DFT results

## dimanganese boride (#140), point defect Co(Mn), site fraction 1/16
HISS results
electronic DOS in a window of about ±0.4 eV centered on the Fermi energy: 0.284 states/eV per atom
spin polarization near the Fermi level: 8.06 %
largest local spin magnetic moment μ_spin: 3.170 μB

## MgNiZn11 (#2), point defect Co(Zn) (next to 10 Zn), site fraction 1/22
r2SCAN+rVV10 results
electronic DOS in a window of about ±0.4 eV centered on the Fermi energy: 0.290 states/eV per atom

## SnTiZr2 (#123), neutral point defect V(Ti), 32-site supercell
r2SCAN+SOC results
electronic DOS in a window of about ±0.4 eV centered on the Fermi energy: 1.173 states/eV per atom

## Au7Zn (#225), point defect In(Zn), site fraction 1/4
LDA results
electronic DOS in a window of about ±0.4 eV centered on the Fermi energy: 0.324 states/eV per atom

## Ti8CN4 (P-4m2), Nb substituting for Ti (site 4 of 4), 1 in 16
SCAN+rVV10 results
electronic DOS in a window of about ±0.4 eV centered on the Fermi energy: 0.522 states/eV per atom

## AgMg4Rh (#123), point defect Li(Ag), site fraction 1/4
GGA-PBEsol results
remark: doubtful
electronic DOS in a window of about ±0.4 eV centered on the Fermi energy: 0.316 states/eV per atom

## Sn3Ge7Si2 (Cm), neutral Ge vacancy (site 2 of 7), 36-atom cell
MS0 results
electronic DOS in a window of about ±0.4 eV centered on the Fermi energy: 0.170 states/eV per atom

## Au2NbTaZr (#63)
r2SCAN+SOC results
electronic DOS in a window of about ±0.4 eV centered on the Fermi energy: 0.689 states/eV per atom

## GaPtSc (#62), point defect Zr(Sc), site fraction 1/8
GGA-PBEsol results
electronic DOS in a window of about ±0.4 eV centered on the Fermi energy: 0.533 states/eV per atom

## GaMn (#166), point defect Cr(Mn) (site 1 of 3), site fraction 1/13
r²SCAN results
remark: doubtful
electronic DOS in a window of about ±0.4 eV centered on the Fermi energy: 0.541 states/eV per atom
spin polarization near the Fermi level: -36.92 %
total magnetization of the cell: 34.39 μB
largest local spin magnetic moment μ_spin: 3.396 μB

## Cu3Mg2Zn (#194)
LDA results
electronic DOS in a window of about ±0.4 eV centered on the Fermi energy: 0.332 states/eV per atom

## ordered Sc8Se0.5S0.5 (#189)
BEEF-vdW results
electronic DOS in a window of about ±0.4 eV centered on the Fermi energy: 1.214 states/eV per atom

## FePdNi6 (P-6m2)
r²SCAN results
electronic DOS in a window of about ±0.4 eV centered on the Fermi energy: 1.043 states/eV per atom
spin polarization near the Fermi level: -70.93 %
largest local spin magnetic moment μ_spin: 3.161 μB

## Fe3Ge2Ti2 (#160), point defect Pt(Fe) (site 2 of 3), site fraction 1/12
r2SCAN+rVV10 results
remark: doubtful
electronic DOS in a window of about ±0.4 eV centered on the Fermi energy: 0.547 states/eV per atom
spin polarization near the Fermi level: -35.09 %
total magnetization of the cell: 5.721 μB
largest local spin magnetic moment μ_spin: 2.026 μB

## SeTe7V3W (#160), neutral point defect Se(Te) (site 7 of 7), 36-site supercell
rVV10 results
electronic DOS in a window of about ±0.4 eV centered on the Fermi energy: 0.479 states/eV per atom
spin polarization near the Fermi level: -10.59 %
total magnetization of the cell: 8.61 μB
largest local spin magnetic moment μ_spin: 1.009 μB

## Ge3Se4TeY8 (#166)
GGA-PBEsol results
electronic DOS in a window of about ±0.4 eV centered on the Fermi energy: 0.264 states/eV per atom

## C3Hf4N3Y2 (#10)
HSE results
electronic DOS in a window of about ±0.4 eV centered on the Fermi energy: 0.121 states/eV per atom

## MgMn2Pd5 (#12), point defect Cd(Pd) (next to 2 Mg, 4 Mn and 6 Pd), site fraction 1/20
LDA results
electronic DOS in a window of about ±0.4 eV centered on the Fermi energy: 0.501 states/eV per atom
spin polarization near the Fermi level: 0.29 %
total magnetization of the cell: 0.276 μB
largest local spin magnetic moment μ_spin: 3.583 μB

## AlIrMgRh (#216), neutral point defect Ir(Mg), 32-site supercell
r2SCAN-L results
electronic DOS in a window of about ±0.4 eV centered on the Fermi energy: 0.372 states/eV per atom

## BiCa (#123), neutral point defect C(i), 32-site supercell
r2SCAN+D3(BJ)-ATM+SOC results
remark: doubtful
electronic DOS in a window of about ±0.4 eV centered on the Fermi energy: 0.391 states/eV per atom

## AsCu3S4 (#215), neutral point defect K(i), 32-site supercell
r²SCAN results
electronic DOS in a window of about ±0.4 eV centered on the Fermi energy: 0.337 states/eV per atom

## FeRu5Sc6 (#12), point defect Os(Ru) (site 1 of 3), site fraction 1/10
GGA-PBEsol results
electronic DOS in a window of about ±0.4 eV centered on the Fermi energy: 0.945 states/eV per atom
spin polarization near the Fermi level: -30.50 %
total magnetization of the cell: 4.108 μB
largest local spin magnetic moment μ_spin: 1.948 μB

## Co7Al (Fm-3m), Rh substituting for Co (next to 12 Co), 1 in 28
GGA-PBEsol results
electronic DOS in a window of about ±0.4 eV centered on the Fermi energy: 1.387 states/eV per atom
spin polarization near the Fermi level: -45.25 %
total magnetization of the cell: 36.38 μB
largest local spin magnetic moment μ_spin: 1.460 μB

## In3Ti5 (#193), point defect Ga(In), site fraction 1/12
r²SCAN results
electronic DOS in a window of about ±0.4 eV centered on the Fermi energy: 1.071 states/eV per atom